DFT results

formula	symmetry	case	theory	remark	result
Mo	Im-3m	randomly placed Hf atoms on Mo sites, 3.0 per 100 lattice sites	LDA on PBEsol geometries	-	g(E_F), electronic density of states per atom at the Fermi level 0.53 states/(eV atom)
amorphous Ti72Al18O10 (a-Ti72Al18O10)	-	structure obtained by quenching the liquid	LDA on PBEsol geometries	a learned potential made the glass	electronic DOS N(ε_F) per atom 1.1 states/(eV atom)